First-principles data

We ran r2SCAN+U on Lu2 Mo1 O6 [No. 13] and found that its magnetic moment is 0.00 μB/atom.
When Ce2 O2 Se1 [No. 164] is calculated with r2SCAN meta-GGA, the density is 6.52 g/cm³ and the cohesive energy is 6.55 eV/atom.
When Au1 La5 Te4 [No. 139] is calculated with r2SCAN meta-GGA, the magnetic moment is 0.00 μB/atom.
We ran r2SCAN meta-GGA on Sr4TiTa3O12 [P4/mmm] and found that its bulk modulus is 185 GPa.
When SrAg6Al4Ge2O12 [Cm] is calculated with r2SCAN meta-GGA, the bulk modulus is 113 GPa.
We ran GGA-PBEsol on the (118) surface of TiCuAl4 [I4/mmm] and found that its surface energy is 1.31 J/m2.
When Au4 Be3 [No. 139] (spin-orbit: if heavy) is calculated with Eliashberg theory (on r2SCAN's linear response, with PBEsol's spin-orbit correction), the coherence length without defects in r2SCAN, with any correction for spin-orbit coupling is 1715 nm and the product of λ and the phonons' mean square energy in r2SCAN, with any correction for spin-orbit coupling is 278 meV².
We ran Boltzmann equation in PET-MAD, on a structure that the potential relaxed and DFT didn't on Be2 O4 Si1 [No. 122] (temperature: 300) and found that its mean lattice thermal conductivity at 300 K by the Boltzmann equation in a learned potential is 89.51 W/(m K), its lattice thermal conductivity in its best direction at 300 K by the Boltzmann equation in a learned potential is 89.90 W/(m K), its lattice thermal conductivity in its worst direction at 300 K by the Boltzmann equation in a learned potential is 88.75 W/(m K), its ratio of the best direction's lattice thermal conductivity to the worst's at 300 K by the Boltzmann equation in a learned potential is 1.01, its mean lattice thermal conductivity with one isotope of each element at 300 K by the Boltzmann equation in a learned potential is 90.76 W/(m K) and its mean width of the phonons, as a share of their frequency, at 300 K by the Boltzmann equation in a learned potential is 0.29 %.
We ran r2SCAN meta-GGA on O12 Sb3 Sn1 Tl2 [No. 149] (element: Tl) and found that its mean screening shift of Tl 4f7/2 is -0.61 eV.
We ran r2SCAN meta-GGA on the (110) surface of rock-salt SnAs [Fm-3m] and found that its work function is 4.62 eV.
We ran r2SCAN meta-GGA on C1 N4 Nb1 Ti4 [No. 194] and found that its spread of the superconducting gap over the Fermi surface in r2SCAN is 38 %, its coherence length without defects in r2SCAN is 46 nm, its London penetration depth without defects in r2SCAN is 66 nm, its product of λ and the phonons' mean square energy in r2SCAN is 1221 meV² and its logarithmic mean energy of the phonons that couple in r2SCAN is 36.2 meV.
When the Al6 Cl1 F1 K4 O24 Si6 Tl4 (110) surface [No. 195] is calculated with r2SCAN meta-GGA (remark: may be polar), the surface energy is 1.11 J/m2.